Computed values

Cs2RbYH5F (space group I4mm, No. 107) by DFT-r2SCAN → heat of formation -0.92 eV per atom
SrCaTiO4 (space group Pbcm, No. 57) by DFT-r2SCAN → heat of formation -3.36 eV per atom
Ni3Ga2Al (space group P-6m2, No. 187) by DFT-r2SCAN → heat of formation -0.44 eV per atom
Rb4Hf2B7N7F12 (space group P1, No. 1) by DFT-r2SCAN → heat of formation -2.65 eV per atom
GaAl2N3 (space group Imm2, No. 44) by DFT-r2SCAN → heat of formation -1.29 eV per atom
PtTi4O10 (space group I41/a) by DFT-r2SCAN → heat of formation -2.71 eV per atom
Zn15GeTe16 (space group I-43m, No. 217) by r2SCAN+rVV10 → heat of formation -0.47 eV per atom
Hf2ZrO5S (space group P2_1/c, No. 14) by r2SCAN+rVV10 → heat of formation -3.49 eV per atom
W8SnBi (space group P4/mmm, No. 123) by r2SCAN+rVV10 → heat of formation 0.11 eV per atom
Li3CuMgBeAl4Se2S8 (space group P1, No. 1) by DFT-r2SCAN → heat of formation -1.29 eV per atom
Sr4PtTi3O12 (space group P4/mmm), no spin by DFT-r2SCAN → heat of formation -3.04 eV per atom
Ti13Si3B20 (space group P-6m2) by DFT-PBEsol → heat of formation -1.04 eV per atom